Computed values

[r2SCAN+rVV10] K3Nd2AcTe6 in #12: hole mass (along a) = 0.50 m_e, hole mass (along b) = 0.50 m_e, hole mass (normal to the ab plane) = 2.1 m_e
[r2SCAN+U] Na3UI2Cl6 in #12: hole mass (at 13° from the normal to the bc plane) = 11 m_e, hole mass (along b) = 20 m_e, hole mass (at 13° from c) = 40 m_e